First-principles data

## Ru4 Sc1 Zr5 (101) (P4/mmm, No. 123), 12.7 Å film
HSE06 hybrid DFT results
work function: 3.74 eV

## Hf1 S4 Sc2 (Cmmm, No. 65), neutral scandium vacancy (V_Sc), 28-atom cell
r2SCAN meta-GGA results
mean radial displacement of the defect's first coordination shell (positive outward): 0.028 Å
maximum host-atom displacement: 0.072 Å

## Y3PtZn3Si2, (10-10) film, about 12 Å thick (on the ordered crystal's own axes), with La for the outermost Y
DFT (PBEsol) results
work function: 2.61 eV

## Ti3Co2Cu, (110) film, about 8 Å thick, with Ir for the outermost Co
DFT (PBEsol) results
magnetic moment: 0.04 Bohr magnetons per atom